Computed values

r²SCAN+rVV10 predicts that a Cl atom (in Cl3Ti; bonded to Ti, and to 2 Y of the surface; one of 2 alike) of the adsorbed product of the step O-H* + TiCl4 → O-TiCl3* + HCl on hydroxylated bixbyite Y2O3(111), with 3.1 bridging OH per nm² (coverage 0.52 per nm²) (remark: the product may have lower forms) has a length of the Cl–Ti bond of 2.44 Å, a smallest r(Cl–Y) to a substrate atom of 2.98 Å, a longest Cl–Y(surf) bond length of 3.11 Å and a height z (z = 0 at the top heavy atom of the adsorbate-free surface) of 0.8 Å.
r²SCAN+rVV10 gives a Cl atom (bonded to Ti of the surface) of the adsorbed product of the step TaCl5 → TaCl4* + Cl* on clean TiN(100) (surface concentration Γ = 0.86 nm⁻²) (remark: the product may have lower forms) a Cl–Ti bond length to the surface of 2.34 Å and a height z (z = 0 at the top heavy atom of the adsorbate-free surface) of 2.4 Å.